Calculated properties

We ran r²SCAN+rVV10 on r²SCAN geometries on cleavage through a sheet of Ir on Rh sites in the (111) plane of Rh [Fm-3m] (4.0 Ir per nm² or 1 per 4 primitive cells of the plane, neutral cell, cut between atomic planes 2.19 Å apart) (remark: the same calculation in r2SCAN missed its lab check) and found that its change in the relaxed work of separation per Ir atom (its segregation energy from the crystal to the new surface, negative if it embrittles) is 0.12 eV and its relative change in the relaxed work of separation (from the pure crystal's) is 1.5 %.
When cleavage through a sheet of Ir on Co sites in the (111) plane of CoSi2 [Fm-3m] (fluorite-type structure, 2.05 Ir per nm² or 1 per 4 primitive cells of the plane, neutral cell, cut between atomic planes 1.53 Å apart, with Si outermost on both sides) is calculated with RPBE on rescaled r²SCAN geometries (remark: not checked against measurements), the change in the relaxed work of separation per Ir atom (its segregation energy from the crystal to the new surface, negative if it embrittles) is -0.38 eV, the relative change in the relaxed work of separation (from the pure crystal's) is -4.6 % and the relaxed work of separation (both faces together) is 2.51 J/m².
When cleavage through a sheet of Ir on Ru sites in the (0001) plane of Ru [P63/mmc] (3.95 Ir per nm² or 1 per 4 primitive cells of the plane, neutral cell, cut between atomic planes 2.13 Å apart) is calculated with r²SCAN (remark: this method missed its lab check), the change in the relaxed work of separation per Ir atom (its segregation energy from the crystal to the new surface, negative if it embrittles) is -0.20 eV and the relative change in the relaxed work of separation (from the pure crystal's) is -2.2 %.
When cleavage through a sheet of Ir on Co sites in the (0001) plane of Co [P63/mmc] (4.78 Ir per nm² or 1 per 4 primitive cells of the plane, neutral cell, cut between atomic planes 1.98 Å apart) is calculated with r²SCAN on rescaled PBEsol geometries (remark: the same calculation in PBEsol missed its lab check), the change in the relaxed work of separation per Ir atom (its segregation energy from the crystal to the new surface, negative if it embrittles) is -0.20 eV and the relative change in the relaxed work of separation (from the pure crystal's) is -3.4 %.